Calculated properties

crystal, symmetry, case, method, remark, result
Co2GaAl, Fm-3m, "(111) surface, ending in Co over Al and, on the other side, ending in Ga over Co", r2SCAN meta-GGA, -, averaged surface energy E_surf 2.46 J/m2; mean tensile surface stress τ (in-plane average) 1.3 N/m
tetragonal AlCu2BSe4, "I-4, No. 82", "Si atom occupying an Al lattice site, at the defect's most favorable μ limit", r²SCAN with HSE06 band edges, -, formation energy with the Fermi level at midgap 1.51 eV
Ag4CdSi2S7, Cc, "Li on Cd's site, in the growth that favours it most", r²SCAN with HSE06 band edges, -, formation energy E_f of the defect with charge +1 for a Fermi level at the top of the valence band 0.99 eV; formation energy E_f of the defect with charge 0 for a Fermi level at the top of the valence band 0.58 eV; formation energy E_f of the defect with charge -1 for a Fermi level at the top of the valence band 0.76 eV
orthorhombic Sn2Ca5As6, "Pbam, No. 55", interstitial Sn, r²SCAN+rVV10 with HSE06 band edges, -, number of unpaired spins in charge state +2 0.00; number of unpaired spins in charge state 0 0.00; number of unpaired spins in charge state -1 1; number of unpaired spins in charge state -2 0.00
monazite-type SrSeO4, -, "O monovacancy, Wyck. 4e, frac. coords [0.41, 0.22, 0.12]", r²SCAN with HSE06 band edges, further charges may be stable, ε(2+/+) − E_v 1.51 eV; E_c − ε(2+/+) 4.45 eV; ε(+/0) − E_v 1.57 eV; E_c − ε(+/0) 4.40 eV
CaMoO4, I41/amd, "(101) surface, ending in O over Mo, O and 2 O, from the bulk band edges", r2SCAN meta-GGA, -, E_vac − E_CBM 5.38 eV
Ba3Ir(CN)3, P63/m, "C vacancy, in the growth that favours it most", r²SCAN with HSE06 band edges, -, formation energy with the Fermi level at midgap 1.03 eV
orthorhombic CuCsS4, "P2_12_12_1, No. 19", H at an interstitial site, r²SCAN+rVV10 with HSE06 band edges, -, number of unpaired spins in charge state +1 0.00; number of unpaired spins in charge state 0 1; number of unpaired spins in charge state -1 0.00